Q: What does HSE06 give for TiCr₅Ga₂ (space group P4̄m2, No. 115)?
A: The formation energy per atom is 0.61 eV/atom.

Q: What does PBEsol give for Sr2RuH6 (space group Fm-3m)?
A: The theoretical direct band gap is 2.201 eV.